Computed values

An O atom (bonded to 3 In and 1 Zn; 3.30 Å from the defect) at interstitial H (charge -1; as a hydroxyl; nearest metals Zn at 2.3 Å, In at 2.5 Å, In at 2.6 Å, In at 2.7 Å and In at 2.9 Å) in a-InGaZnO4 cooled at a rate of 270 × 10¹² K/s was studied in HSE06 on r2SCAN geometries (remark: such values missed their lab check; a learned potential made the glass; metals trap two of the electrons, and in HSE06 such forms are almost never as stable as charge +1), where its ¹⁷O C_Q equals -2.82 MHz.